r2SCAN meta-GGA gives Mg5Ga4Al (space group P4/mmm) an E_form of -0.10 eV per atom.